Simulation summary

| Formula | Symmetry | Method | Remark | Net magnetic moment [μB per atom] |
|---|---|---|---|---|
| Ge<sub>3</sub>N<sub>4</sub> | C2/m, #12 | r2SCAN | - | 0.00 |
| NdMg<sub>5</sub>Pt<sub>3</sub> | Amm2, #38 | r2SCAN | 4f moments left out | 0.00 |
| Pb<sub>2</sub>LuSbO<sub>6</sub> | P2<sub>1</sub>/c, #14 | r²SCANh | - | 0.00 |
| NaBiS2 | I41/amd | r2SCAN | - | 0.00 |